Calculated properties

an unsupported 8-cation-layer Hf0.5Zr0.5O2 (011) slab cleaved from the monoclinic P21/c phase (Hf and Zr in alternate planes, with 3 NH3 taken up on each face per 38 Å² cell) was studied in one-shot HSE06 on r²SCAN+rVV10 orbitals and geometries (remark: not checked against measurements; sensitive to the arrangement of H; the k-mesh can miss a band edge), where its ionisation energy (face with the higher vacuum level) equals 4.96 eV, its ionisation energy (face with the lower vacuum level) equals 4.89 eV, its electron affinity (face with the higher vacuum level) equals 0.79 eV, its electron affinity (face with the lower vacuum level) equals 0.72 eV and its theoretical band gap (counting any surface states) equals 4.2 eV.